chalcopyrite-type ZnGeP2 ((110) biaxial strain, ε = -1.5%) was studied in PBEsol, where its directional harmonic mean hole mass ⟨1/mh*⟩⁻¹ equals 0.202 m_e, its strain energy per atom equals 5.212 meV atom⁻¹ and its average of the two in-plane principal stresses (tension taken as positive) equals -2.793 GPa. Experiment gives unstrained ZnGeP2 (I-42d) a hole mass of 0.5 m_e (260 to 430 K, transport).